Simulation summary

Ge4SSe2Te in Cm by DFT (PBE) => hole mass (harmonic mean over directions) 0.397 m_e